Task: estimate the DFT-r2SCAN result for Ba3Ga2N4 (Pnna).
Answer: elastic constant C11 134 GPa, elastic constant C12 53.5 GPa, elastic constant C13 67.3 GPa, elastic constant C22 169 GPa, elastic constant C23 29.5 GPa and elastic constant C33 120 GPa